Q: What does r2SCAN+rVV10 give for Fe_5 cluster on monolayer WSe2 (most stable structure that is 3D or stands on the surface)?
A: The shortest Fe-Fe bond length in the cluster is 2.31 Å, the min. distance to a surface selenium atom is 2.43 Å, the total Bader charge of the cluster is 0.77 e, the sum of the Hirshfeld spin moments of the cluster atoms is 15.8 μ_B and the E_adh (vs. isolated cluster at its as-adsorbed geometry, positive if bound) is 2.09 eV.

Q: What does ωB97X-D3(BJ) give for the gas-phase reaction CH3CH2SH + Si(OH)(OSiH3)3 → H2O + Si(OSiH3)3(SCH2CH3) (second reactant: a molecular model of a lone silanol; surface modeled: silica)?
A: The molar activation entropy from infinitely separated reactants along the singlet reaction path at 1 bar and 298 K is -225.6 J/(mol K) and the ΔE_ZPE (singlet TS minus separated reactants) is 3.2 kJ/mol.